Simulation summary

Task: estimate the r2SCAN result for the (110) face of tetragonal CdGeN2 [I-42d, #122] (5.2 Å film).
Answer: CBM depth below vacuum 4.34 eV

Task: estimate the HSE06 result for a (010) film of InBi (about 8 Å thick (on the ordered crystal's own axes), with Tl for the outermost In).
Answer: WF 4.23 eV

Task: estimate the PBEsol result for cubic Zr3Zn2O [P4132, #213].
Answer: lowest zone-centre optic mode frequency (negative when imaginary) 97.89 cm^-1

Q: What does r2SCAN+D3(BJ) give for triclinic InSe [P-1, #2]?
A: The volume per atom is 26.8 Å^3/atom.

Q: What does SevenNet-l3i5 (machine-learned potential) give for tetragonal Na2AgAsS4 [I-4, #82] (remark: without LO-TO splitting)?
A: The highest phonon wavenumber at q = 0 (without LO–TO splitting) is 357 cm^-1.

Q: What does OFR2 give for Ag2MnGeS4 [I-4]?
A: The maximum atom-resolved spin moment is 4.228 μ_B.

Q: What does LDA give for a neutral germanium monovacancy (5-fold site) in tetragonal BaMg4Ge3 [P4/mmm, #123] (32-atom cell, from the pure elements) (remark: doubtful: it includes the strain energy of another functional's geometry)?
A: The formation enthalpy is 2.05 eV.

Task: estimate the r2SCAN+SOC result for the (10-11) face of hexagonal SrO [P63/mmc, #194] (6.0 Å film).
Answer: ionization energy 4.61 eV